[r²SCAN] V2Sn (I4/mmm), +4.5% biaxial strain in the (001) plane: lattice constant a = 3.404 Å, lattice constant c = 8.510 Å, density = 7.429 g/cm³, mean distance to the nearest neighbour = 2.716 Å, shortest distance from Sn to its first shell of neighbours = 2.742 Å, longest distance from Sn to its first shell of neighbours = 2.843 Å
[HISS] triclinic Ta3NbRu2 (P-1): calculated band gap = 0.0 eV
[MACE-MPA-0 (machine-learned potential)] cubic Fe6PtNi (Fm-3m): shear modulus (Hill average) = 41.58 GPa, Young's modulus (Hill average) = 114.8 GPa, elastic constant C11 = 174.3 GPa, elastic constant C12 = 153.4 GPa, elastic constant C44 = 94.29 GPa, Poisson's ratio (Hill average) = 0.381
[r²SCAN] cubic Co8Fe4SnSi3 (Pm-3m): magnetic moment = 1.5 μB/atom
[GGA-PBEsol] Ta3Nb4C2N5 (R3m), at 12 GPa: volume = 10 Å³/atom
[TM] LuIn2Ga2N5 (Immm): calculated band gap = 0.7 eV
[MACE-MPA-0 (machine-learned potential)] rhombohedral Nb5C4N (R-3m): bulk modulus = 324 GPa
[LAK] hexagonal Mg7Sn (P-6m2): volume = 23 Å³/atom
[LDA] InGa3AlSb5 (Cm), +1.5% uniaxial strain along [1-100]: energy relative to the unstrained cell = 1.520 meV/atom, uniaxial stress, positive in tension = 1.139 GPa
[r²SCAN] trigonal silver thioaluminate (P3m1), uniaxially strained by -1% along [11-20]: energy relative to the unstrained cell = 0.669 meV/atom, uniaxial stress, positive in tension = -1.185 GPa
[HSE12] orthorhombic Rh2SiAs (Pmc2_1): calculated band gap = 0.0 eV
[PET-OMAD-S (machine-learned potential)] Cd4SnSe2Te3 (R3m): elastic constant C44 = 28.48 GPa, Poisson's ratio (Hill average) = 0.319, longitudinal speed of sound in a polycrystal = 3.453 km/s, transverse speed of sound in a polycrystal = 1.779 km/s, elastic Debye temperature = 201.0 K